Calculated properties

crystal & case & theory & remark & d(Al–O) between the attacked and leaving atoms [Å] & distance between the attacked Al and the attacking H of the molecule [Å] & distance d(H–H) between the molecule's attacking atom and the atom being transferred [Å] & interatomic distance between the departing O and the migrating H [Å] \\
\hline
amorphous Zr2Al2O7 & reaction Al-O + H2 → Al-H + H-O of one molecule with one Al-O bond, at one 1.81 Å bond picked for a low transition state, with the attacked Al bonded to 5 O, and the leaving O to 1 Al and 2 Zr at angles of 101° and 125° to the bond, with the molecule beside it, before it reacts & r²SCAN+rVV10 & a learned potential made the glass & 1.82 & 2.34 & 0.75 & 2.19 \\